Computed values

Crystal, Symmetry, Method, Remark, Result
lithium phosphide (Li3P), P6/mmm, PBEsol, without LO-TO splitting, highest zone-center phonon 550 cm-1
VZrRuN3, P-6, PET-OMat-S (machine-learned potential), -, shear modulus (Hill average) 73.36 GPa; Young's modulus (Hill average) 199.3 GPa; elastic constant C11 306.3 GPa; elastic constant C12 194.2 GPa; elastic constant C13 169.6 GPa; elastic constant C33 447.1 GPa